First-principles data

Formula	Symmetry	Case	Functional	Remark	Surface energy [J/m²]
(010)-oriented Sn2MgO3 surface	P21/m	4.0 Å thin film	LAK	doubtful: it includes the strain energy of another functional's geometry	0.37
(100)-oriented SnAg3 surface	Pmmn	4.7 Å thin film	PBE	doubtful: it includes the strain energy of another functional's geometry	0.46
(110)-oriented fcc Cs surface	-	10.7 Å thin film	MACE-MPA-0 (machine-learned potential)	-	0.01
NaZnP	P4/nmm	(100) surface, 10.0 Å film	PBEsol	-	0.62
CoAg	P4/nmm	(110) surface, 5.8 Å film	PBE	doubtful: it includes the strain energy of another functional's geometry	1.38
(001)-oriented ZrSi2-type HfSi2 surface	-	9.1 Å thin film	PET-OMAD-S (machine-learned potential)	-	1.73
(10-11)-oriented GeSb2Se2Te2 surface	R-3m	7.1 Å thin film	PBEsol	-	0.30
(10-10)-oriented Mo3CP2 surface	R32	9.4 Å thin film	r2SCAN	doubtful: it includes the strain energy of another functional's geometry	2.36